orthorhombic Gd2BaS4 in Pnma was studied in r2SCAN+rVV10, where its root-mean-square displacement of Ba along one axis at 0 K equals 0.038 Å, its root-mean-square displacement of Gd along one axis at 0 K equals 0.035 Å and its root-mean-square displacement of S along one axis at 0 K equals 0.052 Å.
triclinic Mo3Ca2O8 in P-1 was studied in r2SCAN+U, where its root-mean-square displacement of Ca along one axis at 0 K equals 0.047 Å, its root-mean-square displacement of Mo along one axis at 0 K equals 0.033 Å and its root-mean-square displacement of O along one axis at 0 K equals 0.055 Å.
Within r2SCAN+rVV10, orthorhombic silicon diphosphide in Pbam is found to have a root-mean-square displacement of Si along one axis at 0 K of 0.050 Å and a root-mean-square displacement of P along one axis at 0 K of 0.051 Å.
cubic iron monogermanide was studied in DFT (r2SCAN), where its root-mean-square displacement of Fe along one axis at 0 K equals 0.042 Å and its root-mean-square displacement of Ge along one axis at 0 K equals 0.040 Å.
Within DFT (r2SCAN), orthorhombic HoAsS in Pnma is found to have a root-mean-square displacement of Ho along one axis at 0 K of 0.032 Å, a root-mean-square displacement of As along one axis at 0 K of 0.040 Å and a root-mean-square displacement of S along one axis at 0 K of 0.047 Å.
Within DFT (r2SCAN), hexagonal RbSrCO3F in P-6m2 is found to have a root-mean-square displacement of Rb along one axis at 0 K of 0.051 Å, a root-mean-square displacement of Sr along one axis at 0 K of 0.041 Å, a root-mean-square displacement of C along one axis at 0 K of 0.056 Å, a root-mean-square displacement of O along one axis at 0 K of 0.070 Å and a root-mean-square displacement of F along one axis at 0 K of 0.080 Å.
Within DFT (r2SCAN), tetragonal Y3Si6N11 in P4bm is found to have a root-mean-square displacement of Y along one axis at 0 K of 0.037 Å, a root-mean-square displacement of Si along one axis at 0 K of 0.038 Å and a root-mean-square displacement of N along one axis at 0 K of 0.053 Å.
Heusler PbPd2Y in Fm-3m was studied in DFT (r2SCAN), where its root-mean-square displacement of Y along one axis at 0 K equals 0.042 Å, its root-mean-square displacement of Pd along one axis at 0 K equals 0.053 Å and its root-mean-square displacement of Pb along one axis at 0 K equals 0.035 Å.
Within r2SCAN+rVV10, cubic Nd4Sb3 in I-43d is found to have a root-mean-square displacement of Nd along one axis at 0 K of 0.038 Å and a root-mean-square displacement of Sb along one axis at 0 K of 0.038 Å.
Within DFT (r2SCAN), BiMg2O4 in Fd-3m is found to have a root-mean-square displacement of Bi along one axis at 0 K of 0.030 Å, a root-mean-square displacement of Mg along one axis at 0 K of 0.050 Å and a root-mean-square displacement of O along one axis at 0 K of 0.057 Å.
monoclinic nickel tungsten oxide in C2/m was studied in r2SCAN+U, where its root-mean-square displacement of Ni along one axis at 0 K equals 0.038 Å, its root-mean-square displacement of W along one axis at 0 K equals 0.027 Å and its root-mean-square displacement of O along one axis at 0 K equals 0.056 Å.
Within DFT (r2SCAN), wurtz-kesterite CZSiS is found to have a root-mean-square displacement of Cu along one axis at 0 K of 0.052 Å, a root-mean-square displacement of Zn along one axis at 0 K of 0.047 Å, a root-mean-square displacement of Si along one axis at 0 K of 0.047 Å and a root-mean-square displacement of S along one axis at 0 K of 0.049 Å.